Pd7Bi2 in #136 was studied in r2SCAN, where its absorption of a small sphere in water (400 to 700 nm) equals 17 μm²/μm³ and its absorption of a small sphere in water (700 to 1350 nm) equals 4.5 μm²/μm³.
Sc8HfZr2 in #12 was studied in r2SCAN, where its states at the Fermi level per eV per atom of its element (Sc 3d) equals 1.09, its states at the Fermi level per eV per atom of its element (Hf 5d) equals 0.87 and its states at the Fermi level per eV per atom of its element (Zr 4d) equals 1.17.
Within r²SCAN+rVV10, GaSiS3 in P-31m is found to have an electron mass (in the ab plane) of 0.59 m_e and an electron mass (along c) of 0.78 m_e.
Within r2SCAN, SrRhCu2 in Pmmn is found to have an interband ε2 (3 eV) of 10 and an interband ε2 (5 eV) of 3.9.
cubic TmH2 was studied in r2SCAN, where its unscreened plasma energy of free electrons equals 5.11 eV, its lowest plasmon equals 1.82 eV, its interband onset equals 2.32 eV, its width of clear window above plasmon equals 0.50 eV, its sunlight absorbed by an opaque piece equals 44 % and its daylight through a 10 nm film equals 86 %.
Within r2SCAN, Sc6Rh2Pd in #69 is found to have a states at the Fermi level per eV per atom of its element (Sc 3d) of 0.54, a states at the Fermi level per eV per atom of its element (Rh 4d) of 0.29 and a states at the Fermi level per eV per atom of its element (Pd 4d) of 0.17.
TiW2 in #139 was studied in r2SCAN, where its field gradient Vzz (Ti) equals -0.60 ×10²¹ V/m², its field gradient's asymmetry (Ti) equals 0.00, its quadrupole coupling size (Ti) equals 3.58 MHz, its highest NQR line (Ti) equals 0.767 MHz, its field gradient Vzz (W) equals 2.52 ×10²¹ V/m² and its field gradient's asymmetry (W) equals 0.00.
K5CdF8 in #82 was studied in r2SCAN, where its plasma frequency equals 0.43 eV, its rms Fermi velocity equals 0.33 ×10⁵ m/s, its resistivity times mean free path equals 92.8 ×10⁻¹⁶ Ω m², its lowest plasma frequency equals 0.18 eV, its highest plasma frequency equals 0.51 eV and its resistivity times mean free path along best axis equals 66.9 ×10⁻¹⁶ Ω m².
SrSn3Se4 in #65 was studied in r²SCAN+rVV10, where its electrons per atom (filled shells, Sn 5s) equals 1.9, its band centre from the Fermi level (filled shells, Sn 5s) equals -6.41 eV, its electrons per atom (filled shells, Sn 5p) equals 1.7, its electrons per atom (filled shells, Se 4p) equals 4.7 and its band centre from the Fermi level (filled shells, Se 4p) equals -3.35 eV.
Within r2SCAN, Ca2Cr2N3 in #12 is found to have a bulk modulus of 115 GPa.
LiMoO2(PO4) in #60 was studied in r2SCAN, where its electrons per atom (filled shells, Mo 4d) equals 3.4, its band centre from the valence band top (filled shells, Mo 4d) equals -4.39 eV, its electrons per atom (filled shells, P 3p) equals 1.0, its band centre from the valence band top (filled shells, P 3p) equals -5.28 eV, its electrons per atom (filled shells, O 2p) equals 4.9 and its band centre from the valence band top (filled shells, O 2p) equals -2.83 eV.
Within r2SCAN, Ti2Rh6H in #225 is found to have an electrons per atom (filled shells, Ti 3d) of 2.7, a band centre from the Fermi level (filled shells, Ti 3d) of -2.38 eV, an electrons per atom (filled shells, Rh 4d) of 8.2, a band centre from the Fermi level (filled shells, Rh 4d) of -2.89 eV, an electrons per atom (filled shells, H 1s) of 1.1 and a band centre from the Fermi level (filled shells, H 1s) of -8.06 eV.